transition-state theory on HSE06-D3(BJ)//r²SCAN+rVV10 gives the reaction SiH2Cl2(g) → SiH2Cl* + Cl* (dissociative adsorption; SiH2Cl goes to the Ge rest atom and Cl to the Ge adatom) at an adatom and the nearest rest atom (bare Ge and bare Ge) on bare Ge(111)-(2×2) surface with adatoms (cell cross-section 1.66 nm² parallel to the surface) (remark: r2SCAN+rVV10 missed its lab check on barriers) a log10 of the number of barrier crossings per second per free site from the gas at 1 Torr, 300 °C of 1.4, a log10 of the number of barrier crossings per second per free site from the gas at 1 Torr, 400 °C of 1.3, a log10 of the number of barrier crossings per second per free site from the gas at 1 Torr, 500 °C of 1.3, a base-10 logarithm of the rate constant (s⁻¹) at 300 °C, with the adsorbed state as the initial state of 7.5, a base-10 logarithm of the rate constant (s⁻¹) at 400 °C, with the adsorbed state as the initial state of 8.1 and a base-10 logarithm of the rate constant (s⁻¹) at 500 °C, with the adsorbed state as the initial state of 8.5.
transition-state theory on r²SCAN+rVV10 gives the reaction O-AlMe2* + H → O-AlMe* + CH4 (ligand's removal by a hydrogen atom; following O-H* + AlMe3 → O-AlMe2* + CH4; the grafted Al is bonded to one O and one OH of the surface) on α-cristobalite SiO2(101) with 4.9 single silanols per nm² (1.63 nm² cell) (remark: not checked against measurements) a log10 of the number of barrier crossings per second per free site from the gas at 1 Torr, 100 °C of -4.4, a log10 of the number of barrier crossings per second per free site from the gas at 1 Torr, 200 °C of -2.5, a log10 of the number of barrier crossings per second per free site from the gas at 1 Torr, 300 °C of -1.3 and a log10 of the number of barrier crossings per second per free site from the gas at 1 Torr, 400 °C of -0.5.
transition-state theory on r²SCAN+rVV10 gives the reaction GeH4(g) → GeH3* + H* (dissociative adsorption; GeH3 goes to the N atom and H to the Ga atom) at two bonded surface atoms (bare Ga and bare N) on clean GaN(10-10) (1.32 nm² cell) (remark: this method missed its lab check on barriers) a log10 of the number of barrier crossings per second per free site from the gas at 1 Torr, 700 °C of 2.6, a log10 of the number of barrier crossings per second per free site from the gas at 1 Torr, 900 °C of 2.6, a log10 of the number of barrier crossings per second per free site from the gas at 1 Torr, 1100 °C of 2.7, a base-10 logarithm of the rate constant (s⁻¹) at 700 °C, with the adsorbed state as the initial state of 9.6, a base-10 logarithm of the rate constant (s⁻¹) at 900 °C, with the adsorbed state as the initial state of 9.9 and a base-10 logarithm of the rate constant (s⁻¹) at 1100 °C, with the adsorbed state as the initial state of 10.2.
transition-state theory on r²SCAN+rVV10 gives the reaction SiH3Cl(g) → SiH2Cl* + H* (dissociative adsorption) at the two atoms of one dimer (bare Si and bare Si) on otherwise H-terminated Si(001)-(2×1) (cell cross-section 2.36 nm² parallel to the surface) (remark: this method missed its lab check on barriers) a log10 of the number of barrier crossings per second per free site from the gas at 1 Torr, 400 °C of 3.9, a log10 of the number of barrier crossings per second per free site from the gas at 1 Torr, 600 °C of 3.4, a log10 of the number of barrier crossings per second per free site from the gas at 1 Torr, 800 °C of 3.1, a log10 of the number of barrier crossings per second per free site from the gas at 1 Torr, 1000 °C of 3.0, a base-10 logarithm of the rate constant (s⁻¹) at 400 °C, with the adsorbed state as the initial state of 11.8 and a base-10 logarithm of the rate constant (s⁻¹) at 600 °C, with the adsorbed state as the initial state of 11.9.
transition-state theory on RPBE//r²SCAN+rVV10 gives the etch step (*N)2(*NH)GeF + HF(g) → (*N)2GeF2···*NH2 (HF adding across the Ge-N back bond (to *NH); Ge in place of the reacting Si atom) on β-Si3N4(0001) with 6.0 NH2 and 6.0 NH per nm² (1.50 nm² cell) (remark: r2SCAN+rVV10 missed its lab check on barriers; a higher saddle may lie on the way) a decadic logarithm of the barrier-crossing frequency per vacant site in s⁻¹ from the gas at 1 Torr and 250 °C of -6.5, a decadic logarithm of the barrier-crossing frequency per vacant site in s⁻¹ from the gas at 1 Torr and 600 °C of -3.0, a log10 of the forward rate constant (s⁻¹) at 25 °C, starting from the adsorbed reactant of -10.6, a log10 of the forward rate constant (s⁻¹) at 250 °C, starting from the adsorbed reactant of -0.7 and a log10 of the forward rate constant (s⁻¹) at 600 °C, starting from the adsorbed reactant of 4.6.
transition-state theory on r²SCAN+rVV10 gives the etch step Cl2(g) → Cl (held as an anion, near the surface but with no covalent bond to it) + Cl (on the site's own Si and its neighbour Ge), with the surface's Si-Ge parted (the first reaction of Cl2 near the Si-Ge back bond of (*Ge)(*GeCl)(*Si)SiCl) on Si0.5Ge0.5(100)-(2×1) with one Cl per dimer atom (simulation cell with a 1.22 nm² cross-section parallel to the surface) (remark: this method missed its lab check on barriers; another bond may react more easily; one random arrangement of the alloy) a common logarithm of the reaction frequency per free site in s⁻¹ at 25 °C, gas supplied at 1 Torr of -3.8, a common logarithm of the reaction frequency per free site in s⁻¹ at 250 °C, gas supplied at 1 Torr of -1.1, a common logarithm of the reaction frequency per free site in s⁻¹ at 600 °C, gas supplied at 1 Torr of 0.5, a base-10 logarithm of the forward rate constant in s⁻¹ at 25 °C, with the adsorbed state as the initial state of 2.9 and a base-10 logarithm of the forward rate constant in s⁻¹ at 250 °C, with the adsorbed state as the initial state of 6.7.
transition-state theory on rev-vdW-DF2//r²SCAN+rVV10 predicts that the reaction GeH4(g) → GeH3* + H* (dissociative adsorption; GeH3 goes to the Ge atom and H to the Sn atom) at the two atoms of one dimer (bare Ge and bare Sn) on otherwise H-covered Ge(001)-2×1 (2.56 nm² cell) (remark: r2SCAN+rVV10 missed its lab check on barriers) has a log10 of the number of barrier crossings per second per free site from the gas at 1 Torr, 300 °C of -3.2, a log10 of the number of barrier crossings per second per free site from the gas at 1 Torr, 400 °C of -2.2, a log10 of the number of barrier crossings per second per free site from the gas at 1 Torr, 500 °C of -1.5, a base-10 logarithm of the rate constant (s⁻¹) at 300 °C, with the adsorbed state as the initial state of 4.2, a base-10 logarithm of the rate constant (s⁻¹) at 400 °C, with the adsorbed state as the initial state of 5.4 and a base-10 logarithm of the rate constant (s⁻¹) at 500 °C, with the adsorbed state as the initial state of 6.3.
transition-state theory on HSE06-D3(BJ)//r²SCAN+rVV10 with a ωB97M-V cluster correction gives the reaction Si2H6(g) → SiH3* + SiH3* (dissociative adsorption) at the two atoms of one dimer (bare Si and bare Si) on Si(001) 2×1 surface, H-terminated away from the reaction site, with one C atom in the nearest top-layer site of the same kind not bonded to the reaction site (cell cross-section 2.36 nm² parallel to the surface) (remark: r2SCAN+rVV10 missed its lab check on barriers) a log10 of the number of barrier crossings per second per free site from the gas at 1 Torr, 400 °C of 1.7, a log10 of the number of barrier crossings per second per free site from the gas at 1 Torr, 600 °C of 1.7, a log10 of the number of barrier crossings per second per free site from the gas at 1 Torr, 800 °C of 1.8, a log10 of the number of barrier crossings per second per free site from the gas at 1 Torr, 1000 °C of 1.8, a base-10 logarithm of the rate constant (s⁻¹) at 400 °C, with the adsorbed state as the initial state of 9.1 and a base-10 logarithm of the rate constant (s⁻¹) at 600 °C, with the adsorbed state as the initial state of 9.8.
transition-state theory on r²SCAN+rVV10 gives the reaction In(CH3)3(g) + H* → In(CH3)2* + CH4(g) (exchange with a surface group; the molecule's C atom bonds to the surface group's H atom, and the rest of the molecule stays on the surface) at a surface N adatom on H-covered InN(0001)-2×2 with N adatoms (1.30 nm² cell) (remark: not checked against measurements) a log10 of the number of barrier crossings per second per free site from the gas at 1 Torr, 400 °C of -2.0, a log10 of the number of barrier crossings per second per free site from the gas at 1 Torr, 550 °C of -1.5, a log10 of the number of barrier crossings per second per free site from the gas at 1 Torr, 700 °C of -1.1, a base-10 logarithm of the rate constant (s⁻¹) at 400 °C, with the adsorbed state as the initial state of 4.4, a base-10 logarithm of the rate constant (s⁻¹) at 550 °C, with the adsorbed state as the initial state of 5.9 and a base-10 logarithm of the rate constant (s⁻¹) at 700 °C, with the adsorbed state as the initial state of 7.0.
transition-state theory on ωB97M-V//r²SCAN+rVV10 predicts that the reaction O-MoF5* + H2O → O-MoF4(OH)* + HF (co-reactant's ligand exchange; following O-H* + MoF6 → O-MoF5* + HF; the grafted Mo is bonded to two O of the surface) on hydroxylated m-HfO2(-111) with 2.3 terminal and 2.3 bridging OH groups per nm² (cell cross-section 1.31 nm² parallel to the surface) (remark: r2SCAN+rVV10 missed its lab check on barriers; a higher saddle may lie on the way; the barrier may be largely the molecule's release from another site; the reference surface relaxed to a lower form) has a log10 of the number of barrier crossings per second per free site from the gas at 1 Torr, 400 °C of -3.3, a base-10 logarithm of the rate constant (s⁻¹) at 100 °C, with the adsorbed state as the initial state of -13.4, a base-10 logarithm of the rate constant (s⁻¹) at 200 °C, with the adsorbed state as the initial state of -7.9, a base-10 logarithm of the rate constant (s⁻¹) at 300 °C, with the adsorbed state as the initial state of -4.3 and a base-10 logarithm of the rate constant (s⁻¹) at 400 °C, with the adsorbed state as the initial state of -1.7.